- Na3Mg4CdOF11 [Pm]: DD-r2SCANH with spin-orbit coupling calculated E_gap 7.85 eV